DFT results

Within AM05, Ru2FeNiAl4 (P4mm) (remark: doubtful: it includes the strain energy of another functional's geometry) is found to have an E$_f$ of -0.56 eV atom⁻¹.
LuHfNO$_2$ (Imma, No. 74) was studied in PBEsol (remark: doubtful: two programs disagree under PBEsol), where its E$_f$ equals -2.80 eV atom⁻¹.
Within HSE06, PtAg2CuAl4 (P3m1) (remark: doubtful: it includes the strain energy of another functional's geometry) is found to have an E$_f$ of -0.37 eV atom⁻¹.
GaB$_2$NP$_2$ (P3m1, No. 156) was studied in HSE06, where its E$_f$ equals -0.49 eV atom⁻¹.